tetragonal La32NTe23 [I-4] | r2SCAN+rVV10 | energy of formation -1.51 eV/atom